DFT results

We ran hybrid DFT (HSE06) on H interstitial near the amorphous SiO2/amorphous InGaZnO4 interface (6.0 Å into the amorphous SiO2 from interface 2, bonded to 1 O at charge +1, bonded to 1 Si at charge -1) (remark: one site in one model; one charge is only metastable; its depth differs with its charge; this method missed its lab check; includes rebonding) and found that its vertical transition level relative to the a-InGaZnO4 valence band maximum, q = -1 → 0 is 0.54 eV, its E_relax after vertical transition (-1 → 0) is 2.56 eV and its configuration coordinate displacement ΔQ for the 0/-1 transition is 6.8 amu^½ Å.